Calculated properties

| Compound | Theory | Remark | Electron barrier [eV] | Hole barrier [eV] |
|---|---|---|---|---|
| α-FeSi2 on a Si(110) substrate, with Mg segregated at the interface | r2SCAN with HSE06 band edges | this method failed its lab check | 0.29 | 0.83 |
| I-42m Cu2CdGeTe4(001) contacted by Fm-3m PtSn2(110) | r2SCAN+rVV10 with HSE06 band edges | this method failed a lab check: a barrier's change between two metals on one substrate | 0.22 | 0.31 |